Computed values

When WZr2TiN4 [Pmm2] is calculated with MS2, the electronic DOS in a window of about ±0.2 eV centered on the Fermi energy is 0.385 states/eV per atom.

We ran rev-vdW-DF2 on Sr2Ru4Ge2AsP [Amm2] (-2% biaxial strain in the (100) plane) and found that its electronic DOS in a window of about ±0.2 eV centered on the Fermi energy is 0.447 states/eV per atom.

When Ag2Al7 [P-31m] is calculated with r²SCAN (remark: doubtful), the electronic DOS in a window of about ±0.2 eV centered on the Fermi energy is 0.288 states/eV per atom.

We ran LDA on Ta2GaB [P63/mmc] and found that its electronic DOS in a window of about ±0.2 eV centered on the Fermi energy is 0.210 states/eV per atom.

When Y2Cu2GeSn [P3m1] is calculated with LDA, the electronic DOS in a window of about ±0.2 eV centered on the Fermi energy is 0.166 states/eV per atom.

We ran HSE on InAl2NSb2 [Cm] (on the lattice of InGa2NSb2) and found that its electronic DOS in a window of about ±0.2 eV centered on the Fermi energy is 0.107 states/eV per atom.

When Nb3Fe [Fm-3m] (on the lattice of Nb3Ru) is calculated with GGA-PBEsol, the electronic DOS in a window of about ±0.2 eV centered on the Fermi energy is 0.728 states/eV per atom, the avg. Fermi velocity v_F is 3.978 10⁵ m/s and the largest local spin magnetic moment μ_spin is 0.000 Bohr magnetons.

We ran HSE on MgSn4Se5 [R-3m] and found that its electronic DOS in a window of about ±0.2 eV centered on the Fermi energy is 0.016 states/eV per atom.